First-principles data

With PBEsol, we obtain for BN: monolayer hexagonal BN with 1 C, 1 N and 1 H added, structure 315215 an energy relative to the starting structure of 0.51 eV.